With SCAN, we obtain for B₂MoNb [Amm2, orthorhombic] (remark: doubtful: it includes the strain energy of another functional's geometry) a formation energy of -0.62 eV atom⁻¹. With vdW-DF2, we obtain for Ge₃Mo₄SiZr₄ [Pm, monoclinic] a N(E) within ~0.4 eV of EF of 0.491 states/eV per atom. Calculations on CrHf₈ [I4/mmm, tetragonal] with GGA-PBEsol yield a calculated density of 13.48 g/cm3, an average distance from each atom to its closest neighbor of 2.856 Å, a cell length a of 10.60 Å, a unit-cell parameter c of 3.246 Å and an average first-shell bond length around the Hf site of 3.114 Å. With DFT-LDA, we obtain for CdMnTe₂ [R3m, rhombohedral] (remark: not the ground state) a lowest zone-centre optic mode frequency (negative when imaginary) of 30.67 cm^-1. Calculations on Mo₃Ta₂ [C2/m, monoclinic] with r²SCAN yield a N(E) within ~0.2 eV of EF of 0.529 states/eV per atom. With DFT-LDA, we obtain for Te₄TiW [Cm, monoclinic] (remark: doubtful: it includes the strain energy of another functional's geometry) a formation energy of -0.28 eV atom⁻¹. Calculations on Pb₄SSe₂Te [Cmme, orthorhombic] with HSE yield a median photon energy hν for optical transitions of 2.920 eV. With r²SCAN, we obtain for Ta9Cu [Cmmm] (at 4.5 GPa) a cell volume per atom of 17.1 A^3/atom. Calculations on GaSbSe₂Te [R3m, rhombohedral] (at 2 GPa) with r²SCAN+D3(BJ) yield a cell volume per atom of 24.7 A^3/atom. With optPBE-vdW, we obtain for Mo₄Ta₃W₂ [P3̄m1, trigonal] a theoretical electronic band gap of 0.00 eV. In the lab, unstrained Pd3S (Ama2) shows a density of 9.58 g/cm³ (single crystal). With r²SCAN, we obtain for Pd3S [Cmcm] (+2% biaxial strain in the (010) plane) a cell length a of 7.506 Å, a lattice parameter b of 5.257 Å, a unit-cell parameter c of 6.535 Å, a calculated density of 9.050 g/cm3, an average distance from each atom to its closest neighbor of 2.318 Å and a min. Pd–1NN distance of 2.298 Å. Calculations on Br₆CaLi₂Mg [R3, rhombohedral] (on the lattice of Li2CaMgCl6) with GGA-PBEsol yield a VRH shear modulus G of 18.98 GPa, an E_Hill of 51.54 GPa, an elastic modulus C11 of 84.93 GPa, an elastic modulus C12 of 49.47 GPa and an elastic modulus C13 of 49.05 GPa.